Computed values

When beta-cobalt oxyhydroxide is calculated with r2SCAN+U, the total magnetic moment per atom is 0.0 μB/atom.

When hexagonal CaBi in P6₃/mmc is calculated with DFT (r2SCAN), the total magnetic moment per atom is 0.0 μB/atom.